Within PBEsol, polar orthorhombic (Pca21) Hf$_{0.5}$Zr$_{0.5}$O$_2$ with Mn on 6.25% of the cation sites and compensating vacancies on 3.12% of the O sites (no applied stress, random alloy modelled by one Hf$_{15}$Zr$_{15}$Mn$_2$O$_{62}$ SQS, single-domain, axis convention: 1 the longest axis, 3 parallel to P on the fluorite-referenced branch) (remark: not checked against measurements) is found to have a piezoelectric strain coefficient d$_{33}$ of -1.6 pm/V, a piezoelectric strain coefficient d$_{31}$ of -2.1 pm/V, a piezoelectric strain coefficient d$_{32}$ of -2.8 pm/V, a piezoelectric strain coefficient d$_{15}$ of -2.4 pm/V, a piezoelectric strain coefficient d$_{24}$ of 8.6 pm/V and a film piezoelectric modulus d33,f under substrate clamping, along c of -3.22 pm/V. Hf$_{0.5}$Zr$_{0.5}$O$_2$ (polar orthorhombic, Pca2_1) with Mg on 3.12% of cation sites and O-site vacancies of which 1.56% of O sites are compensating and 3.12% uncompensated (no applied stress, random alloy modelled by one Zr$_{16}$Hf$_{15}$MgO$_{61}$ SQS, single-domain, axis convention: 1 the longest axis, 3 parallel to P on the fluorite-referenced branch) was studied in r2SCAN+rVV10 (remark: not checked against measurements), where its piezoelectric strain coefficient d$_{33}$ equals -2.7 pm/V, its piezoelectric strain coefficient d$_{31}$ equals -1.0 pm/V, its piezoelectric strain coefficient d$_{32}$ equals -2.1 pm/V, its piezoelectric strain coefficient d$_{15}$ equals -0.2 pm/V, its piezoelectric strain coefficient d$_{24}$ equals 11.3 pm/V and its film piezoelectric modulus d33,f under substrate clamping, along c equals -3.64 pm/V. Within LDA, polar o-ZrO$_2$ with 6.25% of the cations replaced by Si (no applied stress, random alloy modelled by one Zr$_{30}$Si$_2$O$_{64}$ SQS, single-domain, axis convention: 1 the longest axis, 3 parallel to P on the fluorite-referenced branch) (remark: not checked against measurements; uncertain, as one strain is very soft) is found to have a piezoelectric strain coefficient d$_{33}$ of -3.0 pm/V, a piezoelectric strain coefficient d$_{31}$ of -1.4 pm/V, a piezoelectric strain coefficient d$_{32}$ of -2.7 pm/V, a piezoelectric strain coefficient d$_{15}$ of -3.8 pm/V and a piezoelectric strain coefficient d$_{24}$ of 13.6 pm/V. polar orthorhombic (Pca21) ZrO$_2$ with Co on 6.25% of the cation sites and compensating vacancies on 3.12% of the O sites (no applied stress, random alloy modelled by one Zr$_{30}$Co$_2$O$_{62}$ SQS, single-domain, axis convention: 1 the longest axis, 3 parallel to P on the fluorite-referenced branch) was studied in PBEsol (remark: not checked against measurements), where its piezoelectric strain coefficient d$_{33}$ equals -1.7 pm/V, its piezoelectric strain coefficient d$_{31}$ equals -2.5 pm/V, its piezoelectric strain coefficient d$_{32}$ equals -3.7 pm/V, its piezoelectric strain coefficient d$_{15}$ equals -3.2 pm/V, its piezoelectric strain coefficient d$_{24}$ equals 9.5 pm/V and its film piezoelectric modulus d33,f under substrate clamping, along c equals -3.72 pm/V. La- and Nb-codoped o-HfO$_2$ (Pca2₁), La at 12.5% and Nb at 12.5% of the cation sublattice (no applied stress, random alloy modelled by one Hf$_{24}$La$_4$Nb$_4$O$_{64}$ SQS, single-domain, axis convention: 1 the longest axis, 3 parallel to P on the fluorite-referenced branch) was studied in PBEsol (remark: not checked against measurements), where its piezoelectric strain coefficient d$_{33}$ equals -9.9 pm/V, its piezoelectric strain coefficient d$_{31}$ equals -13.3 pm/V, its piezoelectric strain coefficient d$_{32}$ equals 2.0 pm/V, its piezoelectric strain coefficient d$_{15}$ equals -5.3 pm/V, its piezoelectric strain coefficient d$_{24}$ equals 14.7 pm/V and its film piezoelectric modulus d33,f under substrate clamping, along c equals -11.57 pm/V. Within PBEsol, polar orthorhombic (Pca21) Hf$_{0.5}$Zr$_{0.5}$O$_2$ with Sb on 12.5% of the cation sites and compensating vacancies on 3.12% of the O sites (no applied stress, random alloy modelled by one Hf$_{14}$Zr$_{14}$Sb$_4$O$_{62}$ SQS, single-domain, axis convention: 1 the longest axis, 3 parallel to P on the fluorite-referenced branch) (remark: not checked against measurements; uncertain, as one strain is very soft; functionals disagree widely) is found to have a piezoelectric strain coefficient d$_{33}$ of -4.0 pm/V. polar orthorhombic (Pca21) Hf0.25Zr0.75O2 with Ge on 6.25% of the cation sites (stress-free, one quasi-random Zr23Hf7Ge2O64 cell, single domain, axis 1 the long one and 3 along the polarization as counted from fluorite) was studied in HSE06 (remark: not checked against measurements), where its piezoelectric strain coefficient d$_{33}$ equals -2.4 pm/V, its piezoelectric strain coefficient d$_{31}$ equals -9.7 pm/V, its piezoelectric strain coefficient d$_{32}$ equals -1.4 pm/V, its piezoelectric strain coefficient d$_{15}$ equals -11.7 pm/V, its piezoelectric strain coefficient d$_{24}$ equals 10.7 pm/V and its film piezoelectric modulus d33,f under substrate clamping, along c equals -4.62 pm/V. wurtzite AlN with Li on 4.17% of the cation sites and P on 4.17% of the cation sites (stress-free, one quasi-random Al44Li2P2N48 cell, single domain) was studied in PBEsol (remark: the same calculation in r2SCAN+rVV10 missed its lab check), where its piezoelectric strain coefficient d$_{33}$ equals 6.5 pm/V, its piezoelectric strain coefficient d$_{31}$ equals -2.7 pm/V, its piezoelectric strain coefficient d$_{15}$ equals -3.1 pm/V and its film piezoelectric modulus d33,f under substrate clamping, along c equals 4.81 pm/V. Within HSE06, wurtzite AlN co-doped with Zn (12.5% of cation sites) and W (4.17% of cation sites) (σ = 0, monodomain, single SQS configuration, Al$_{40}$Zn$_6$W$_2$N$_{48}$) (remark: the same calculation in r2SCAN+rVV10 missed its lab check) is found to have a piezoelectric strain coefficient d$_{33}$ of 6.5 pm/V, a piezoelectric strain coefficient d$_{31}$ of -2.5 pm/V, a piezoelectric strain coefficient d$_{15}$ of -2.7 pm/V and a film piezoelectric modulus d33,f under substrate clamping, along c of 4.81 pm/V. Within HSE06, wurtzite AlN co-doped with Mg (4.17% of cation sites) and Ge (4.17% of cation sites) (σ = 0, monodomain, single SQS configuration, Al$_{44}$Mg$_2$Ge$_2$N$_{48}$) (remark: the same calculation in r2SCAN+rVV10 missed its lab check) is found to have a piezoelectric strain coefficient d$_{33}$ of 5.3 pm/V, a piezoelectric strain coefficient d$_{31}$ of -2.2 pm/V, a piezoelectric strain coefficient d$_{15}$ of -2.7 pm/V and a film piezoelectric modulus d33,f under substrate clamping, along c of 4.03 pm/V. Within PBEsol, wurtzite AlN co-doped with Zn (12.5% of cation sites) and Ge (12.5% of cation sites) (σ = 0, monodomain, single SQS configuration, Al$_{36}$Zn$_6$Ge$_6$N$_{48}$) (remark: the same calculation in r2SCAN+rVV10 missed its lab check) is found to have a piezoelectric strain coefficient d$_{33}$ of 4.9 pm/V, a piezoelectric strain coefficient d$_{31}$ of -2.2 pm/V, a piezoelectric strain coefficient d$_{15}$ of -3.6 pm/V and a film piezoelectric modulus d33,f under substrate clamping, along c of 3.64 pm/V. Within LDA, wurtzite AlN with Mg on 8.33% of the cation sites and Zr on 8.33% of the cation sites (stress-free, one quasi-random Al40Mg4Zr4N48 cell, single domain) (remark: the same calculation in r2SCAN+rVV10 missed its lab check) is found to have a piezoelectric strain coefficient d$_{33}$ of 10.8 pm/V, a piezoelectric strain coefficient d$_{31}$ of -4.2 pm/V, a piezoelectric strain coefficient d$_{15}$ of -3.6 pm/V and a film piezoelectric modulus d33,f under substrate clamping, along c of 7.27 pm/V. Within HSE06, wurtzite Al0.75Sc0.25N with Zn on 2.08% of the cation sites and Zr on 2.08% of the cation sites (stress-free, one quasi-random Al34Sc12ZrZnN48 cell, single domain) (remark: the same calculation in r2SCAN+rVV10 missed its lab check) is found to have a piezoelectric strain coefficient d$_{33}$ of 15.3 pm/V, a piezoelectric strain coefficient d$_{31}$ of -5.7 pm/V, a piezoelectric strain coefficient d$_{15}$ of -2.7 pm/V and a film piezoelectric modulus d33,f under substrate clamping, along c of 9.23 pm/V. wurtzite GaN co-doped with Mg (16.7% of cation sites) and Ta (8.33% of cation sites) (σ = 0, monodomain, single SQS configuration, Ga$_{36}$Mg$_8$Ta$_4$N$_{48}$) was studied in LDA (remark: the same calculation in r2SCAN+rVV10 missed its lab check), where its piezoelectric strain coefficient d$_{33}$ equals 5.1 pm/V, its piezoelectric strain coefficient d$_{31}$ equals -2.2 pm/V, its piezoelectric strain coefficient d$_{15}$ equals -3.6 pm/V and its film piezoelectric modulus d33,f under substrate clamping, along c equals 3.60 pm/V. wurtzite Al$_{0.83}$Sc$_{0.17}$N with 8.33% Gd on the cation sublattice (σ = 0, monodomain, single SQS configuration, Al$_{36}$Sc$_8$Gd$_4$N$_{48}$) was studied in r²SCAN (remark: the same calculation in r2SCAN+rVV10 missed its lab check), where its piezoelectric strain coefficient d$_{33}$ equals 12.6 pm/V, its piezoelectric strain coefficient d$_{31}$ equals -4.9 pm/V, its piezoelectric strain coefficient d$_{15}$ equals -3.2 pm/V and its film piezoelectric modulus d33,f under substrate clamping, along c equals 7.89 pm/V. cation–anion codoped Pca2₁ Hf$_{0.5}$Zr$_{0.5}$O$_2$ (Gd on 3.12% of cation sites, F on 1.56% of anion sites) (no applied stress, random alloy modelled by one Zr$_{16}$Hf$_{15}$GdO$_{63}$F SQS, single-domain, axis convention: 1 the longest axis, 3 parallel to P on the fluorite-referenced branch) was studied in PBEsol (remark: not checked against measurements), where its piezoelectric strain coefficient d$_{33}$ equals -2.3 pm/V, its piezoelectric strain coefficient d$_{31}$ equals -2.4 pm/V, its piezoelectric strain coefficient d$_{32}$ equals -2.4 pm/V, its piezoelectric strain coefficient d$_{15}$ equals -2.8 pm/V, its piezoelectric strain coefficient d$_{24}$ equals 8.6 pm/V and its film piezoelectric modulus d33,f under substrate clamping, along c equals -3.90 pm/V. Pca2_1 ZrO$_2$:(La,Ge) with 6.25% La and 3.12% Ge on the cation sublattice and 1.56% charge-compensating V_O on the O sublattice (no applied stress, random alloy modelled by one Zr$_{29}$La$_2$GeO$_{63}$ SQS, single-domain, axis convention: 1 the longest axis, 3 parallel to P on the fluorite-referenced branch) was studied in r²SCAN (remark: not checked against measurements; uncertain, as one strain is very soft), where its piezoelectric strain coefficient d$_{33}$ equals -1.1 pm/V, its piezoelectric strain coefficient d$_{31}$ equals -2.5 pm/V, its piezoelectric strain coefficient d$_{32}$ equals -3.2 pm/V, its piezoelectric strain coefficient d$_{15}$ equals 7.2 pm/V and its piezoelectric strain coefficient d$_{24}$ equals 10.7 pm/V. wurtzite ZnO doped with 50% Mg on the cation sites, with the dopants aligned in continuous columns along the c axis (Zn$_{24}$Mg$_{24}$O$_{48}$ supercell, zero stress, monodomain) was studied in r2SCAN+rVV10 (remark: this method missed its lab check), where its piezoelectric strain coefficient d$_{33}$ equals 16.9 pm/V, its piezoelectric strain coefficient d$_{31}$ equals -7.5 pm/V, its piezoelectric strain coefficient d$_{15}$ equals -10.1 pm/V and its film piezoelectric modulus d33,f under substrate clamping, along c equals 8.20 pm/V. polar o-ZrO$_2$ with 3.12% of the cations replaced by Ce (no applied stress, random alloy modelled by one Zr$_{31}$CeO$_{64}$ SQS, single-domain, axis convention: 1 the longest axis, 3 parallel to P on the fluorite-referenced branch) was studied in PBEsol (remark: not checked against measurements), where its piezoelectric strain coefficient d$_{33}$ equals -2.8 pm/V, its piezoelectric strain coefficient d$_{31}$ equals -2.2 pm/V, its piezoelectric strain coefficient d$_{32}$ equals -3.1 pm/V, its piezoelectric strain coefficient d$_{15}$ equals -2.9 pm/V, its piezoelectric strain coefficient d$_{24}$ equals 9.7 pm/V and its film piezoelectric modulus d33,f under substrate clamping, along c equals -4.51 pm/V. Within LDA, wurtzite AlN co-doped with Mg (25% of cation sites) and Ge (25% of cation sites) (σ = 0, monodomain, single SQS configuration, Al$_{24}$Mg$_{12}$Ge$_{12}$N$_{48}$) (remark: the same calculation in r2SCAN+rVV10 missed its lab check) is found to have a piezoelectric strain coefficient d$_{33}$ of 6.0 pm/V, a piezoelectric strain coefficient d$_{31}$ of -2.6 pm/V, a piezoelectric strain coefficient d$_{15}$ of -3.8 pm/V and a film piezoelectric modulus d33,f under substrate clamping, along c of 4.32 pm/V. Within LDA, wurtzite AlN in which Si replaces 2.08% of the cations and C replaces 2.08% of the anions (σ = 0, monodomain, single SQS configuration, Al$_{47}$SiCN$_{47}$) (remark: the same calculation in r2SCAN+rVV10 missed its lab check) is found to have a piezoelectric strain coefficient d$_{33}$ of 5.9 pm/V, a piezoelectric strain coefficient d$_{31}$ of -2.4 pm/V, a piezoelectric strain coefficient d$_{15}$ of -3.1 pm/V and a film piezoelectric modulus d33,f under substrate clamping, along c of 4.44 pm/V. wurtzite Al$_{0.67}$Sc$_{0.33}$N co-doped with Zn (2.08% of cation sites) and Si (2.08% of cation sites) (σ = 0, monodomain, single SQS configuration, Al$_{30}$Sc$_{16}$SiZnN$_{48}$) was studied in r²SCAN (remark: the same calculation in r2SCAN+rVV10 missed its lab check), where its piezoelectric strain coefficient d$_{33}$ equals 20.2 pm/V, its piezoelectric strain coefficient d$_{31}$ equals -7.3 pm/V, its piezoelectric strain coefficient d$_{15}$ equals -2.4 pm/V and its film piezoelectric modulus d33,f under substrate clamping, along c equals 11.32 pm/V. polar orthorhombic (Pca21) ZrO2 with Sc on 6.25% of the cation sites, compensating vacancies on 1.56% of the O sites and uncompensated vacancies on 3.12% of the O sites (stress-free, one quasi-random Zr30Sc2O61 cell, single domain, axis 1 the long one and 3 along the polarization as counted from fluorite) was studied in r²SCAN (remark: not checked against measurements), where its piezoelectric strain coefficient d$_{33}$ equals -3.1 pm/V, its piezoelectric strain coefficient d$_{31}$ equals -2.5 pm/V, its piezoelectric strain coefficient d$_{32}$ equals -2.6 pm/V, its piezoelectric strain coefficient d$_{15}$ equals -2.9 pm/V, its piezoelectric strain coefficient d$_{24}$ equals 9.0 pm/V and its film piezoelectric modulus d33,f under substrate clamping, along c equals -4.64 pm/V. wurtzite Al0.75Sc0.25N with Be on 4.17% of the cation sites and O on 4.17% of the anion sites (stress-free, one quasi-random Al34Sc12Be2N46O2 cell, single domain) was studied in LDA (remark: the same calculation in r2SCAN+rVV10 missed its lab check), where its piezoelectric strain coefficient d$_{33}$ equals 20.7 pm/V, its piezoelectric strain coefficient d$_{31}$ equals -7.5 pm/V, its piezoelectric strain coefficient d$_{15}$ equals -2.6 pm/V and its film piezoelectric modulus d33,f under substrate clamping, along c equals 11.67 pm/V. Within LDA, Pca2_1 HfO$_2$:(La,Sc) with 6.25% La and 6.25% Sc on the cation sublattice and 3.12% charge-compensating V_O on the O sublattice (no applied stress, random alloy modelled by one Hf$_{28}$La$_2$Sc$_2$O$_{62}$ SQS, single-domain, axis convention: 1 the longest axis, 3 parallel to P on the fluorite-referenced branch) (remark: not checked against measurements) is found to have a piezoelectric strain coefficient d$_{33}$ of -3.1 pm/V, a piezoelectric strain coefficient d$_{31}$ of -0.3 pm/V, a piezoelectric strain coefficient d$_{32}$ of -3.2 pm/V, a piezoelectric strain coefficient d$_{15}$ of -1.0 pm/V, a piezoelectric strain coefficient d$_{24}$ of 6.8 pm/V and a film piezoelectric modulus d33,f under substrate clamping, along c of -4.21 pm/V. Within r2SCAN+rVV10, wurtzite GaN with substitutional Be on 18.8% of cations, charge-compensated by N vacancies on 6.25% of the N sublattice (σ = 0, monodomain, single SQS configuration, Ga$_{39}$Be$_9$N$_{45}$) (remark: this method missed its lab check) is found to have a piezoelectric strain coefficient d$_{33}$ of 3.1 pm/V, a piezoelectric strain coefficient d$_{31}$ of -1.7 pm/V, a piezoelectric strain coefficient d$_{15}$ of -3.1 pm/V and a film piezoelectric modulus d33,f under substrate clamping, along c of 2.17 pm/V. polar orthorhombic (Pca21) Hf$_{0.25}$Zr$_{0.75}$O$_2$ with Ba on 6.25% of the cation sites and compensating vacancies on 3.12% of the O sites (no applied stress, random alloy modelled by one Zr$_{23}$Hf$_7$Ba$_2$O$_{62}$ SQS, single-domain, axis convention: 1 the longest axis, 3 parallel to P on the fluorite-referenced branch) was studied in r2SCAN+rVV10 (remark: not checked against measurements), where its piezoelectric strain coefficient d$_{33}$ equals -3.0 pm/V, its piezoelectric strain coefficient d$_{31}$ equals -1.9 pm/V, its piezoelectric strain coefficient d$_{32}$ equals -5.2 pm/V, its piezoelectric strain coefficient d$_{15}$ equals -4.3 pm/V, its piezoelectric strain coefficient d$_{24}$ equals 5.7 pm/V and its film piezoelectric modulus d33,f under substrate clamping, along c equals -5.18 pm/V. wurtzite AlN co-doped with Zn (12.5% of cation sites) and Ti (12.5% of cation sites) (σ = 0, monodomain, single SQS configuration, Al$_{36}$Zn$_6$Ti$_6$N$_{48}$) was studied in HSE06 (remark: the same calculation in r2SCAN+rVV10 missed its lab check), where its piezoelectric strain coefficient d$_{33}$ equals 8.1 pm/V, its piezoelectric strain coefficient d$_{31}$ equals -3.1 pm/V, its piezoelectric strain coefficient d$_{15}$ equals -2.3 pm/V and its film piezoelectric modulus d33,f under substrate clamping, along c equals 5.68 pm/V. Within HSE06, wurtzite AlN co-doped with Zn (25% of cation sites) and Si (25% of cation sites) (σ = 0, monodomain, single SQS configuration, Al$_{24}$Zn$_{12}$Si$_{12}$N$_{48}$) (remark: the same calculation in r2SCAN+rVV10 missed its lab check) is found to have a piezoelectric strain coefficient d$_{33}$ of 3.7 pm/V, a piezoelectric strain coefficient d$_{31}$ of -1.7 pm/V, a piezoelectric strain coefficient d$_{15}$ of -2.8 pm/V and a film piezoelectric modulus d33,f under substrate clamping, along c of 2.82 pm/V. wurtzite AlN with 16.7% Cr on the cation sublattice (σ = 0, monodomain, single SQS configuration, Al$_{40}$Cr$_8$N$_{48}$) was studied in r²SCAN (remark: the same calculation in r2SCAN+rVV10 missed its lab check; the gap is narrow, which makes responses unsure; uncertain, as one strain is very soft), where its piezoelectric strain coefficient d$_{33}$ equals 8.3 pm/V, its piezoelectric strain coefficient d$_{31}$ equals -3.1 pm/V and its piezoelectric strain coefficient d$_{15}$ equals -1.4 pm/V. Within LDA, wurtzite AlN co-doped with Ca (25% of cation sites) and Hf (25% of cation sites) (σ = 0, monodomain, single SQS configuration, Al$_{24}$Ca$_{12}$Hf$_{12}$N$_{48}$) (remark: the same calculation in r2SCAN+rVV10 missed its lab check) is found to have a piezoelectric strain coefficient d$_{33}$ of 55.0 pm/V, a piezoelectric strain coefficient d$_{31}$ of -18.6 pm/V, a piezoelectric strain coefficient d$_{15}$ of -3.9 pm/V and a film piezoelectric modulus d33,f under substrate clamping, along c of 22.79 pm/V. polar orthorhombic (Pca21) ZrO2 with Al on 12.5% of the cation sites and Ta on 12.5% of the cation sites (stress-free, one quasi-random Zr24Al4Ta4O64 cell, single domain, axis 1 the long one and 3 along the polarization as counted from fluorite) was studied in r2SCAN+rVV10 (remark: not checked against measurements; uncertain, as one strain is very soft), where its piezoelectric strain coefficient d$_{33}$ equals -3.1 pm/V, its piezoelectric strain coefficient d$_{31}$ equals -11.6 pm/V, its piezoelectric strain coefficient d$_{32}$ equals -1.9 pm/V, its piezoelectric strain coefficient d$_{15}$ equals -10.5 pm/V and its piezoelectric strain coefficient d$_{24}$ equals 8.6 pm/V.